Computed values

Task: estimate the HSE06+D3 result for SbPO4 [P21/m, no. 11].
Answer: ΔE_f -2.0 eV atom⁻¹

Q: What does r2SCAN give for the niobium phosphide Nb3P2 [P4/m, no. 83]?
A: The ΔE_f is -1.0 eV atom⁻¹.

Task: estimate the r2SCAN result for the silver magnesium aluminum sulfide AgMg2AlS4 [I-42m, no. 121].
Answer: ΔE_f -1.3 eV atom⁻¹

Task: estimate the r2SCAN+rVV10 result for Ra2GaSbS5 [Pnma].
Answer: ΔE_f -1.5 eV atom⁻¹